Calculated properties

NbAl3 in I4/mmm, Mg migration by the vacancy mechanism, on Al's site, paired with a vacancy of Al by optB86b-vdW on r2SCAN geometries (remark: not checked against measurements) => Eb(solute–vacancy), with Eb > 0 for attraction -0.06 eV
tetragonal dititanium nitride in #136, bismuth diffusion by exchange with a vacancy, substitutional on the Ti site, paired with V_Ti by optB86b-vdW on r2SCAN geometries (remark: not checked against measurements; the host rearranges differently round the pair and the lone vacancy) => Eb(solute–vacancy), with Eb > 0 for attraction 2.85 eV
orthorhombic titanium disilicide in #63, rhodium diffusion by exchange with a vacancy, substituting for Ti, with an Ti vacancy partner, cell setting a < c < b by optB86b-vdW on r2SCAN geometries (remark: not checked against measurements) => Eb(solute–vacancy), with Eb > 0 for attraction 0.10 eV
CuAl2 in I4/mcm, La migration by the vacancy mechanism, on Al's site, paired with a vacancy of Al by PBEsol on r2SCAN geometries (remark: not checked against measurements) => Eb(solute–vacancy), with Eb > 0 for attraction 1.72 eV
tetragonal iridium oxide in #136, scandium diffusion by exchange with a vacancy, substitutional on the Ir site, paired with V_Ir by PBEsol on r2SCAN geometries (remark: not checked against measurements) => Eb(solute–vacancy), with Eb > 0 for attraction 0.02 eV
cubic trimolybdenum silicide in #223, gallium diffusion by exchange with a vacancy, substitutional on the Mo site, paired with V_Mo by r2SCAN (remark: not checked against measurements) => Eb(solute–vacancy), with Eb > 0 for attraction 0.61 eV
NiAl in Pm-3m, In migration by the vacancy mechanism, starting from In on Ni's site and a vacancy of Ni, whose lowest pair has In moved to Al's site by r2SCAN (remark: not checked against measurements; the host rearranges differently round the pair and the lone vacancy) => Eb(solute–vacancy), with Eb > 0 for attraction 0.43 eV
cubic hafnium carbide in #225, silicon diffusion by exchange with a vacancy, substitutional on the Hf site, paired with V_Hf by optB86b-vdW on r2SCAN geometries (remark: not checked against measurements) => Eb(solute–vacancy), with Eb > 0 for attraction 1.72 eV
hexagonal palladium silicide in #189, nickel diffusion by exchange with a vacancy, substitutional on the Pd site, paired with V_Pd by r2SCAN (remark: not checked against measurements) => Eb(solute–vacancy), with Eb > 0 for attraction 0.05 eV
NiSi2 in Fm-3m, Pt migration by the vacancy mechanism, on Si's site, paired with a vacancy of Si by PBEsol on r2SCAN geometries (remark: not checked against measurements; a lower, disordered structure isn't counted; may not be converged with the cell's size) => Eb(solute–vacancy), with Eb > 0 for attraction -0.30 eV
trigonal intermetallic Ni2Al3 in #164, osmium diffusion by exchange with a vacancy, substitutional on the Ni site, paired with V_Ni by RPBE on r2SCAN geometries (remark: not checked against measurements) => Eb(solute–vacancy), with Eb > 0 for attraction 0.10 eV
ZrC in Fm-3m, Sb migration by the vacancy mechanism, on C's site, paired with a vacancy of C by RPBE on r2SCAN geometries (remark: not checked against measurements) => Eb(solute–vacancy), with Eb > 0 for attraction 0.21 eV
Ni3Si in Pm-3m, Bi migration by the vacancy mechanism, starting from Bi on Ni's site and a vacancy of Ni, whose lowest pair has Bi moved to Si's site by RPBE on r2SCAN geometries (remark: not checked against measurements; the host rearranges differently round the pair and the lone vacancy) => Eb(solute–vacancy), with Eb > 0 for attraction 1.63 eV
cubic cobalt disilicide in #225, yttrium diffusion by exchange with a vacancy, substitutional on the Co site, paired with V_Co by PBEsol on r2SCAN geometries (remark: not checked against measurements; the host rearranges differently round the pair and the lone vacancy; in the lowest pair an atom of Si has filled the Co vacancy and left its own site empty) => Eb(solute–vacancy), with Eb > 0 for attraction 1.58 eV
hexagonal titanium diboride in #191, osmium diffusion by exchange with a vacancy, substitutional on the Ti site, paired with V_Ti by RPBE on r2SCAN geometries (remark: not checked against measurements; may not be converged with the cell's size) => Eb(solute–vacancy), with Eb > 0 for attraction 0.88 eV
hexagonal niobium nitride in #187, bismuth diffusion by exchange with a vacancy, substitutional on the Nb site, paired with V_Nb by r2SCAN (remark: not checked against measurements) => Eb(solute–vacancy), with Eb > 0 for attraction 0.62 eV
cubic purple plague in #225, chromium diffusion by exchange with a vacancy, substitutional on the Al site, paired with V_Al by r2SCAN (remark: not checked against measurements) => Eb(solute–vacancy), with Eb > 0 for attraction 0.01 eV
cubic intermetallic OsAl in #221, iron diffusion by exchange with a vacancy, substitutional on the Al site, paired with V_Al by r2SCAN (remark: not checked against measurements; in the lowest pair an atom of Os has filled the Al vacancy and left its own site empty) => Eb(solute–vacancy), with Eb > 0 for attraction 0.00 eV
WSi2 in I4/mmm, Y migration by the vacancy mechanism, on W's site, paired with a vacancy of W by RPBE on r2SCAN geometries (remark: not checked against measurements; may not be converged with the cell's size) => Eb(solute–vacancy), with Eb > 0 for attraction 0.25 eV
RuTi in Pm-3m, Cd migration by the vacancy mechanism, on Ti's site, paired with a vacancy of Ti by PBEsol on r2SCAN geometries (remark: not checked against measurements; may not be converged with the cell's size) => Eb(solute–vacancy), with Eb > 0 for attraction -0.35 eV
cubic ruthenium aluminide in #221, rhenium diffusion by exchange with a vacancy, substitutional on the Al site, paired with V_Al by r2SCAN (remark: not checked against measurements; the vacancy wasn't relaxed in its final electronic state; in the lowest pair an atom of Ru has filled the Al vacancy and left its own site empty) => Eb(solute–vacancy), with Eb > 0 for attraction 0.08 eV
hexagonal zirconium diboride in #191, chromium diffusion by exchange with a vacancy, substitutional on the Zr site, paired with V_Zr by r2SCAN (remark: not checked against measurements; may not be converged with the cell's size) => Eb(solute–vacancy), with Eb > 0 for attraction 0.16 eV
hexagonal molybdenum monocarbide in #187, tin diffusion by exchange with a vacancy, substitutional on the C site, paired with V_C by r2SCAN (remark: not checked against measurements) => Eb(solute–vacancy), with Eb > 0 for attraction 0.39 eV
HfB2 in P6/mmm, Y migration by the vacancy mechanism, on Hf's site, paired with a vacancy of Hf by optB86b-vdW on r2SCAN geometries (remark: not checked against measurements; may not be converged with the cell's size) => Eb(solute–vacancy), with Eb > 0 for attraction -0.17 eV
orthorhombic titanium monosilicide in #62, germanium diffusion by exchange with a vacancy, substituting for Si, with an Si vacancy partner, cell setting b < c < a by PBEsol on r2SCAN geometries (remark: not checked against measurements) => Eb(solute–vacancy), with Eb > 0 for attraction 0.24 eV
trigonal divanadium nitride in #162, zinc diffusion by exchange with a vacancy, on the V sublattice, in a pair with one V vacancy by RPBE on r2SCAN geometries (remark: not checked against measurements; a structure wasn't relaxed in its final electronic state) => Eb(solute–vacancy), with Eb > 0 for attraction 0.17 eV
hexagonal vanadium aluminum carbide in #194, gold diffusion by exchange with a vacancy, substitutional on the Al site, paired with V_Al by optB86b-vdW on r2SCAN geometries (remark: not checked against measurements) => Eb(solute–vacancy), with Eb > 0 for attraction -0.01 eV
hexagonal vanadium nitride in #187, sodium diffusion by exchange with a vacancy, on the V sublattice, in a pair with one V vacancy by PBEsol on r2SCAN geometries (remark: not checked against measurements; a structure wasn't relaxed in its final electronic state) => Eb(solute–vacancy), with Eb > 0 for attraction 0.58 eV